## AlTaO₄ (010) deposited on GeS (100), coincidence cell 2
r²SCAN+rVV10 results
work of separation: 0.470 J/m²
shortest distance across: 2.05 Å
interface dipole: -0.230 eV

## Ir₃Nb deposited on amorphous ZrO₂
r2SCAN results
remark: a learned potential made the glass; this method failed a lab check: effective work function on HfO₂
effective work function: 4.51 eV

## CaTiO₃ (100) deposited on CuGaS₂ (110)
r²SCAN+rVV10 results
work of separation: 1.05 J/m²
shortest distance across: 1.90 Å
interface dipole: -1.35 eV

## ZnTe (110) deposited on AlNbO₄ (110)
r²SCAN+rVV10 results
work of separation: 0.459 J/m²
shortest distance across: 2.05 Å
interface dipole: 0.253 eV

## MgCl₂ (0001)/GaAs (110) heterointerface
r²SCAN+rVV10 with HSE06 band edges results
valence offset (film less substrate): -3.83 eV
conduction offset (film less substrate): 1.87 eV

## Fd-3m YNi2(100) on I41/a CaZnF4(001)
r²SCAN+rVV10 results
shortest distance across: 2.21 Å
interface dipole: -0.444 eV

## Ag (001)/β-gallia-type Ga₂O₃ (100) stack
r²SCAN+rVV10 with HSE06 band edges results
electron barrier: 0.524 eV

## Er (0001) deposited on ZnSnSb₂ (101)
r²SCAN+rVV10 results
shortest distance across: 2.81 Å
interface dipole: -1.03 eV

## Fm-3m Ag(111) on Pa-3 PdAs2(111), fit 2
r²SCAN+rVV10 results
work of separation: 1.87 J/m²
shortest distance across: 2.67 Å
contact potential: 0.0200 eV

## GaAs₀.₂₅Sb₀.₇₅/In₀.₉₃₇₅Al₀.₀₆₂₅As heterostructure on a (001) GaAs₀.₂₅Sb₀.₇₅ substrate
HSE06 + SOC results
electron barrier from the first layer into the second: -0.601 eV
hole barrier from the first layer into the second: 0.478 eV
calculated first layer's gap: 0.570 eV
calculated second layer's gap: 0.447 eV

## HfS₂ (0001)/GaGeTe (0001) heterointerface
r²SCAN+rVV10 with HSE06 band edges results
valence offset (film less substrate): -1.35 eV
conduction offset (film less substrate): -0.308 eV

## PdSb₂ (100) deposited on AlB2-type YSi₂ (101̄0)
r²SCAN+rVV10 results
work of separation: 1.34 J/m²
shortest distance across: 2.41 Å
contact potential: 0.165 eV

## BaCu₂S₂ (100) deposited on BaZrO₃ (100)
r²SCAN+rVV10 results
work of separation: 1.24 J/m²
shortest distance across: 1.81 Å
interface dipole: 2.39 eV

## Al₀.₇₅Ga₀.₂₅Sb/InAs heterostructure on a (110) InAs₀.₈₁₂₅P₀.₁₈₇₅ substrate
HSE06 + SOC results
electron barrier from the first layer into the second: -1.24 eV
hole barrier from the first layer into the second: 0.381 eV
calculated first layer's gap: 1.18 eV
calculated second layer's gap: 0.324 eV

## amorphous Si₀.₇Er₀.₃O₁.₈₅ gate dielectric on GaN
dielectric-dependent PBE0 results
remark: a learned potential made the glass; 4f levels left out
calculated insulator gap: 7.90 eV

## Cs₂TeCl₆ (111)/hexagonal CdSe (101̄0) heterointerface
r²SCAN+rVV10 with HSE06 band edges results
valence offset (film less substrate): -1.05 eV
conduction offset (film less substrate): 0.683 eV

## HfIr₃ (111) deposited on BaAgSb (0001)
r²SCAN+rVV10 results
shortest distance across: 3.14 Å
interface dipole: 3.33 eV

## TaN (101̄1) [P6̄2m] deposited on HoMg (100)
r²SCAN+rVV10 results
work of separation: 2.96 J/m²
shortest distance across: 2.36 Å
contact potential: 1.03 eV

## P63/mmc Ho(10-11) on F-43m ScPtSb(110)
r²SCAN+rVV10 with HSE06 band edges results
remark: this method failed a lab check: a barrier's change between two metals on one substrate; 4f levels left out
electron barrier: 0.682 eV
hole barrier: 0.0949 eV

## Ni₇Co₄Fe (space group #2)
r²SCAN+rVV10 results
work of adhesion to MgO(001) by r2SCAN+rVV10: 1.78 J/m²
wetting ratio with MgO(001) by r2SCAN+rVV10: 0.29

## AlB2-type YSi₂ (112̄0) on a Cs₂P₃ (111) substrate
r²SCAN+rVV10 with HSE06 band edges results
remark: this method failed a lab check: a barrier's change between two metals on one substrate
electron barrier: 1.04 eV
hole barrier: 0.351 eV

## Ag (100) deposited on CsPbCl₃ (100)
r²SCAN+rVV10 results
remark: this method failed a lab check: work of separation
work of separation: 0.575 J/m²

## Zn (0001) deposited on KN₃ (100)
r²SCAN+rVV10 results
remark: this method failed a lab check: work of separation
work of separation: 0.338 J/m²

## amorphous Al₀.₆Zr₀.₄O₁.₇ gate dielectric on GaN
dielectric-dependent PBE0 results
remark: a learned potential made the glass
calculated insulator gap: 6.64 eV

## BiGa₈As₇ (space group #216)
r2SCAN results
volume: 23.8 Å³ per atom

## P212121 ZnO2H2(001) on P42/mnm SnO2(100)
r²SCAN+rVV10 results
work of separation: 1.70 J/m²
shortest distance across: 1.91 Å
interface dipole: -0.724 eV

## SrMg₂As₂ (0001)/hexagonal MoS₂ (0001) heterointerface, coincidence cell 2
r²SCAN+rVV10 with HSE06 band edges results
valence offset (film less substrate): 1.12 eV
conduction offset (film less substrate): 1.53 eV

## SrO (100) deposited on Y₃GaO₆ (110)
r²SCAN+rVV10 results
work of separation: 1.12 J/m²
shortest distance across: 2.23 Å
interface dipole: -0.615 eV

## ZnTe (100)/PbS (100) heterointerface
r²SCAN+rVV10 with HSE06 band edges results
valence offset (film less substrate): 0.149 eV
conduction offset (film less substrate): 1.74 eV

## ThNi₂ (101̄0) deposited on ZrSi₂ (021)
r²SCAN+rVV10 results
work of separation: 4.61 J/m²
shortest distance across: 2.17 Å
contact potential: -0.190 eV

## Ti₂C (100) deposited on HoS (100)
r²SCAN+rVV10 results
work of separation: 1.57 J/m²
shortest distance across: 2.41 Å
contact potential: 1.52 eV

## TiAl (101)/S-terminated Ti₂SC (0001) stack
r²SCAN+rVV10 results
work of separation: 2.90 J/m²
work of adhesion (at most twice the metal's surface energy): 2.90 J/m²
contact angle: 65.3 degrees
spacing: 1.90 Å